DFT results

At the DFT-r2SCAN level, GaNbO4 (001) in C2/m (slab: large) shows a ΔE_H2O* (r2SCAN) of -0.97 eV, a ΔE_NH3* (r2SCAN) of -1.01 eV and a r2SCAN adsorption energy difference (H2O minus NH3) of 0.040 eV.